Simulation summary

| compound | space group | system | theory | remark | energy of substitution [eV] |
|---|---|---|---|---|---|
| OsOCl2 | Immm, orthorhombic | N replacing O, on 1 of 9 sublattice sites | SevenNet-0 (machine-learned potential) | doubtful: it includes the strain energy of another functional's geometry | 2.29 |
| Ir5Al | Cmmm, orthorhombic | Pt replacing Ir (site 1 of 3), on 1 of 30 sublattice sites | DFT-LDA | doubtful: it includes the strain energy of another functional's geometry | -0.29 |
| Cr3Ge | Pm-3n | Cd substituting for Ge, 1 in 8 | DFT (PBEsol) | - | 2.97 |
| Ta4VC5 | I4/mmm, tetragonal | N replacing C (next to 6 Ta), on 1 of 25 sublattice sites | DFT (PBEsol) | - | -1.02 |
| Ag3PS4 | Pmn2_1, orthorhombic | Sb replacing P, on 1 of 4 sublattice sites | SOGGA | doubtful: it includes the strain energy of another functional's geometry | 0.96 |
| Ti4Nb2CN5 | C2/m | O substituting for N (site 3 of 3), 1 in 15 | vdW-DF-C09 | doubtful: it includes the strain energy of another functional's geometry | -1.32 |
| ordered Hg0.5Zn0.5S | P-4m2, tetragonal | Cl replacing S, on 1 of 16 sublattice sites | DFT (PBEsol) | - | 0.37 |
| Zr2AgAl | P4/mmm | Zn substituting for Al, 1 in 8 | DFT (PBEsol) | - | 0.49 |
| GaBiO4 | Cmmm, orthorhombic | N replacing O (next to 1 Bi and 2 Ga), on 1 of 16 sublattice sites | DFT (PBEsol) | - | 4.29 |
| bridgmanite (MgSiO3) | - | Mo replacing Mg, on 1 of 8 sublattice sites | TPSS | doubtful: it includes the strain energy of another functional's geometry | 7.16 |
| Y9In3O2 | P-3m1, trigonal | Pb replacing In (site 1 of 2), on 1 of 6 sublattice sites | DFT (PBEsol) | - | 0.11 |
| FeNi5P | P4/mmm | Ru substituting for Fe, 1 in 4 | DFT (PBEsol) | - | 1.08 |
| Hf3Te | P1, triclinic | Se replacing Te, on 1 of 8 sublattice sites | r2SCAN meta-GGA | - | -0.79 |
| ordered La4As2.5P0.5 | I-4, tetragonal | Zr replacing La (9-fold site), on 1 of 16 sublattice sites | MS0 | doubtful: it includes the strain energy of another functional's geometry | 1.16 |
| beta-Ga2Se3 | Cc | P substituting for Ga (site 2 of 2), 1 in 12 | HSE06 hybrid DFT | - | 2.62 |
| Pd2Si | P31m, trigonal | As replacing Pd (4-fold site), on 1 of 18 sublattice sites | PET-MAD-S 1.6 (machine-learned potential) | - | 2.99 |
| Pt4CuSe8 | R-3m, rhombohedral | S replacing Se (3-fold site), on 1 of 16 sublattice sites | SevenNet-l3i5 (machine-learned potential) | - | 0.03 |
| ZrS | P4/nmm | W substituting for Zr, 1 in 16 | MS0 | doubtful: it includes the strain energy of another functional's geometry | 3.45 |
| kaliochalcite (KH3Cu2S2O10) | - | Li replacing Cu, on 1 of 4 sublattice sites | PET-OMat-S (machine-learned potential) | - | -2.86 |
| YTiNO2 | I2_12_12_1, orthorhombic | S replacing N, on 1 of 8 sublattice sites | PET-OMat-S (machine-learned potential) | - | 1.22 |
| Zr3Pt5 | P4/mmm, tetragonal | Sc replacing Zr (14-fold site), on 1 of 12 sublattice sites | HSE06 hybrid DFT | doubtful | -0.10 |
| Ti2GaN MAX phase | - | Co replacing Ga, on 1 of 8 sublattice sites | r2SCAN+rVV10 | - | 1.74 |
| Y3Tl | R-3m | Hg substituting for Tl, under +0.75% of biaxial strain in the (111) plane, 1 in 9 | HSE06 hybrid DFT | - | 0.04 |
| IrGe4 | P3_121, trigonal | Ag replacing Ir, on 1 of 6 sublattice sites | PET-OMat-S (machine-learned potential) | - | 2.39 |